We ran r2SCAN on rhombohedral Sc₂CBi (R3̄m) and found that its nearest-neighbour bond length d(Sc–C) is 2.31 Å and its nearest-neighbour bond length d(Sc–Bi) is 3.18 Å.
When orthorhombic MgAgLiBr₄ (Imma) is calculated with r²SCAN+rVV10, the nearest-neighbour bond length d(Ag–Br) is 2.62 Å, the nearest-neighbour bond length d(Mg–Br) is 2.63 Å and the nearest-neighbour bond length d(Li–Br) is 2.68 Å.
When rhombohedral In₂PbTlBr₆ (R3) is calculated with r²SCAN+rVV10, the nearest-neighbour bond length d(In–Br) is 2.87 Å, the nearest-neighbour bond length d(Pb–Br) is 3.03 Å and the nearest-neighbour bond length d(Tl–Br) is 3.26 Å.
We ran r2SCAN on rhombohedral Pt₁₂NiFe₆ (R3̄) and found that its nearest-neighbour bond length d(Fe–Pt) is 2.63 Å and its nearest-neighbour bond length d(Ni–Pt) is 2.75 Å.
We ran r2SCAN on Ba3Zn9Ga2 (Immm) and found that its nearest-neighbour bond length d(Zn–Ga) is 2.58 Å, its smallest zinc–zinc separation d_min is 2.59 Å and its nearest-neighbour bond length d(Ba–Zn) is 3.42 Å.
We ran r²SCAN+rVV10 on tetragonal Rb₄OBr₂ (I4/mmm) and found that its nearest-neighbour bond length d(Rb–O) is 2.66 Å and its nearest-neighbour bond length d(Rb–Br) is 3.48 Å.
When monoclinic FeZnCa₂Si₄O₁₂ (C2) is calculated with r²SCAN+U, the nearest-neighbour bond length d(Si–O) is 1.59 Å, the nearest-neighbour bond length d(Zn–O) is 2.07 Å, the nearest-neighbour bond length d(Fe–O) is 2.09 Å and the nearest-neighbour bond length d(Ca–O) is 2.33 Å.
We ran r2SCAN on cubic RuMnNbGe (F4̄3m) and found that its nearest-neighbour bond length d(Mn–Ge) is 2.62 Å, its nearest-neighbour bond length d(Nb–Mn) is 2.62 Å and its nearest-neighbour bond length d(Nb–Ru) is 2.62 Å.
We ran r2SCAN on hexagonal Ce₂NBr (P6₃/mmc) and found that its nearest-neighbour bond length d(Ce–N) is 2.52 Å and its nearest-neighbour bond length d(Ce–Br) is 3.20 Å.
We ran r2SCAN on trigonal RbK₃Te₂O₆ (P3̄) and found that its nearest-neighbour bond length d(Te–O) is 1.86 Å, its nearest-neighbour bond length d(K–O) is 2.73 Å and its nearest-neighbour bond length d(Rb–O) is 2.95 Å.
We ran r2SCAN on Hf2ZrPdCu2Al3 (Amm2) and found that its nearest-neighbour bond length d(Cu–Al) is 2.49 Å, its nearest-neighbour bond length d(Pd–Al) is 2.58 Å, its nearest-neighbour bond length d(Hf–Pd) is 2.76 Å and its nearest-neighbour bond length d(Zr–Pd) is 2.79 Å.
When orthorhombic Ni₂LaGeN (Cmcm) is calculated with r2SCAN, the nearest-neighbour bond length d(Ni–N) is 1.93 Å, the nearest-neighbour bond length d(Ni–Ge) is 2.41 Å and the nearest-neighbour bond length d(La–N) is 2.58 Å.
We ran r2SCAN on tetragonal Nb₃Rb₅OF₁₈ (I4cm) and found that its nearest-neighbour bond length d(Nb–O) is 1.79 Å, its nearest-neighbour bond length d(Nb–F) is 1.93 Å and its nearest-neighbour bond length d(Rb–F) is 2.75 Å.
We ran r2SCAN on tetragonal TaScGe (I4/mmm) and found that its smallest tantalum–tantalum separation d_min is 2.76 Å, its nearest-neighbour bond length d(Ta–Ge) is 2.79 Å and its nearest-neighbour bond length d(Sc–Ge) is 2.82 Å.
When tetragonal GaZn₂V (P4/mmm) is calculated with r2SCAN, the nearest-neighbour bond length d(V–Ga) is 2.66 Å and the smallest zinc–zinc separation d_min is 2.66 Å.
We ran r²SCAN+U+rVV10 on monoclinic WICl₃ (C2/m) and found that its nearest-neighbour bond length d(W–Cl) is 2.32 Å and its nearest-neighbour bond length d(W–I) is 2.78 Å.